Computed values

When V_O near an interface of HfO₂/SiO₂/Si(001) (2.6 Å into the amorphous SiO2 from interface 3, the second interface of SiO2 with HfO2, at a site bonded to 1 Hf + 1 Si) is calculated with TASK (remark: one site in one model; the same calculation in HSE06 missed its lab check), the thermodynamic transition level ε(+2/0) relative to the Si valence band maximum is 0.09 eV.
When a regular silicon-silicon bond with extra chlorine close to the interface between SiO₂ and Si(001) (model 2) (1.9 Å into the Si from interface 1) is calculated with HSE06 (remark: one site in one model; a metastable level; the passivant doesn't stay bonded at the defect; a lower state of another sort isn't counted; this method missed its lab check), the thermodynamic transition level ε(0/-1) relative to the Si valence band maximum is 0.21 eV.